## 4H-SiC [P63mc], Al on Si's site next to Si on C's site, on the quasi-cubic site of C and the quasi-cubic site of Si, net spin 1 μB at charge 0 and 0 μB at charge -1
HISS + one-dimensional multiphonon theory with HSE06 coupling results
remark: the pair isn't bound at some charges; from an extrapolated curve; other routes probably dominate; such values missed their lab check badly, and real capture can be far faster
direct multiphonon capture cross-section at 300 K (hole capture at charge -1): 8.5e-22 cm²

## HfSiO4 [I41/amd], Ti on Hf's site, net spin 0 μB at charge 0 and 1 μB at charge -1
r2SCAN + one-dimensional multiphonon theory with HSE06 coupling results
remark: other routes probably dominate; such values missed their lab check badly, and real capture can be far faster
direct multiphonon capture cross-section at 300 K (electron capture at charge 0): 8.7e-23 cm²